{"compound": "non-crystalline SiO2", "system": "one N2 molecule, transition state at a single cell's bottleneck: centre to nearest atom of the empty glass 2.58 Å, ring composition 9 Si and 9 O, shortest guest–glass separation N···O 2.75 Å", "method": "r²SCAN+rVV10", "remark": "a learned potential made the glass", "ω_harm of the guest (highest mode, fixed host) [cm^-1]": 2500, "2nd highest guest harmonic frequency in the frozen-host approximation [cm^-1]": 200, "guest harm. vib. freq. (3rd highest, glass fixed) [cm^-1]": 170, "4th highest harmonic frequency of the guest (host atoms fixed) [cm^-1]": 100, "5th highest harmonic frequency of the guest (host atoms fixed) [cm^-1]": 70}